formula & symmetry & method & total magnetic moment per atom [μB per atom] \\
\hline
Ga7P8Sc & F-43m, cubic & r2SCANh & 0.0 \\
GePbPd4Sc2 & P4/mmm, tetragonal & r2SCAN & 0.0 \\
FeInSc6Te & P-6, hexagonal & PBEsol & 0.0 \\
Bi4Ta6Nb14O13 & P4/mmm & r2SCAN & 0.0 \\
CuHf3ScTe2Zr2 & Amm2, orthorhombic & r2SCAN+rVV10 & 0.0 \\
BiNiY & P63mc, hexagonal & r2SCAN & 0.0 \\
FeN & F-43m, cubic & r2SCAN & 0.0 \\
AgTeTl & Pnma, orthorhombic & r2SCAN+rVV10 & 0.0 \\
N5Ti3 & P4/nmm, tetragonal & r2SCAN & 0.0 \\
PtSi3Th & I4mm, tetragonal & r2SCAN & 0.0 \\
Cs2GaLuO4 & Cc, monoclinic & r2SCAN & 0.0 \\
AlBNP & R3m, rhombohedral & r2SCAN & 0.0 \\